{"compound": "Mn3Br8 (manganese bromide)", "space_group": "C2/m", "method": "r²SCAN+rVV10", "crystal density [g cm⁻³]": 4.51, "E_hull (compound itself excluded from the hull) [meV/atom]": 21, "E_coh [eV/atom]": 3.02}
{"compound": "Sc2Ir5P2 (scandium iridium phosphide)", "space_group": "P4/mmm", "method": "DFT (r2SCAN)", "hyperbolic window width ΔE [eV]": 0.00, "chroma": 3, "L*": 80, "a* (redness/greenness)": 0.00, "b* value": 3, "smallest principal plasma frequency ħω_p [eV]": 2.90}